At the LDA level, rutile TiO2 with 1 Ba for Ti and 2 F for O in 16 formula units (lowest arrangement found, stress-free, space group P1, the ideal rutile cell's axes a ≤ b) (remark: not checked against measurements; the rutile cell is partly reconstructed; the rutile cell can't hold a distortion that may lower it; undoped rutile TiO2 comes out much too soft; includes local shifts around the defects) shows an average a-axis polar displacement of titanium atoms of 0.015 Å, a mean polar displacement Δ_Ti along b of 0.053 Å and a mean polar displacement Δ_Ti along c of 0.025 Å.